Simulation summary

Formula	Case	Method	Remark	E_LUMO − E_vac of the slab (after the step, any gaseous product desorbed) [eV]
single-silanol-terminated (101) surface of α-cristobalite SiO₂ with a hydroxyl density of 4.9 nm⁻²	etch step (*O)Si(CH3)3 + HF(g) + H2O(g) → *OH + H2O(g) + SiF(CH3)3(g) (HF breaking the last Si-O back bond, with H2O as the proton's relay), A_cell = 1.63 nm²	HSE06-D3(BJ)//r²SCAN+rVV10	-	-1.46
hydrogen-passivated Ge(100)-2×1 surface with one hydrogen atom on each dimer atom	etch step (*Ge)2Ge(OH)2 + H2O(g) + H2O(g) → (*Ge)Ge(OH)3 + *GeH + H2O(g) (H2O breaking the Ge-Ge back bond, with a second H2O as the proton's relay; once the site has reacted with 1 H2O), A_cell = 1.28 nm²	r²SCAN+rVV10	its k-points omit Γ, so the gap may be too wide	-3.41